{"compound": "monoclinic ZrO2", "system": "Mg(Zr)-Ta(Zr), charge 0, spin 1/2, about C1 symmetry, nucleus: Zr with 7 O at 2.03 to 2.27 Å, 2.2 Å from the atom with the most spin", "method": "r2SCAN on HSE06 geometries", "remark": "this charge is never the stable one; the isotropic part is numerically unsure by about 3 MHz; the isotropic part lacks core polarization; in a test radical the isotropic part was over 25% off the all-electron value", "isotropic ⁹¹Zr hyperfine coupling a [MHz]": 10.8}
{"compound": "HfO2(-111) (monoclinic, fluorinated, F coverage 18.3 nm⁻²)", "system": "C atom (bonded to O and 2 C) of intact adsorbed acetone, coverage 0.76 per nm²", "method": "r2SCAN+rVV10", "remark": "the surface is metastable, as it has a lower form; a bond of the surface opens", "bond length C-O [Å]": 1.24, "bond length C-C [Å]": 1.48, "height above the adsorbate-free surface's top heavy atom [Å]": 1.0}